Computed values

When MgSbSeSI (space group C2/m, no. 12) is calculated with HSE (remark: doubtful: it includes the strain energy of another functional's geometry), the mixing enthalpy with respect to C2/m MgSbSe2I and C2/m MgSbS2I is 3.500 meV atom⁻¹.